Calculated properties

| Compound | Case | Method | Remark | Stable defect charge at EF − EV = 0, with EV that of GaN [e] | Stable charge state at the CBM of GaN [e] |
|---|---|---|---|---|---|
| H interstitial at SiO2/polar GaN interfaces | in the GaN layer, 5.0 Å from its Ga-polar (0001) boundary with SiO2 (interface 1), +1 state bonded to 1 N, -1 state to 3 Ga | TASK | one site in one model; shallow levels aren't counted | 1 | -1 |
| near-interface H_i at the GaN(0001)/Al2O3 interface | 5.1 Å inside the amorphous Al2O3 from interface 1, where it meets the Ga face (0001) of GaN, charge +1 geometry bonded to 1 O, charge -1 geometry bonded to 1 Al | HISS | one site in one model; shallow levels aren't counted; includes a wider rearrangement of the stack | 1 | -1 |
| N-Ga3 dangling bond near the polar GaN/Si3N4 interfaces | interface 2 (Si3N4 on N-polar GaN(000-1)), 1.1 Å into the GaN | TASK | one site in one model; shallow levels aren't counted | 0.00 | -1 |
| an N vacancy near the interface of pseudomorphic Al0.25Ga0.75N on GaN(0001) | 1.6 Å into the Al0.25Ga0.75N from interface 2, the N face, (000-1), of GaN against Al0.25Ga0.75N, at a site bonded to 1 Al + 3 Ga | HISS | one site in one model; shallow levels aren't counted | 3 | -1 |